Calculated properties

Task: estimate the HSE06-D3(BJ)//r²SCAN+rVV10 result for tricarbonyl(trimethylenemethane)ruthenium adsorbed on a full inhibitor layer of (dimethylamino)trimethylsilane (bound by SiMe3(NMe2) + H* → SiC3H9* + C2H7N; 3.1 per nm²) on OH-terminated monoclinic HfO2(-111) (2.3 terminal and 2.3 bridging OH nm⁻²) (1.31 nm² of surface per supercell) (remark: not checked against measurements).
Answer: molecular E_ads, negative for exothermic adsorption -0.47 eV